enargite-type copper selenophosphate
functional: r²SCAN
E_f: -0.21 eV/atom

NbVGeC [P-3m1]
functional: r²SCAN
E_f: -0.53 eV/atom